Al6AsP2Sb3 [Cm] was studied in PET-MAD-S 1.6+D3(BJ) (machine-learned potential), where its compression modulus equals 63 GPa.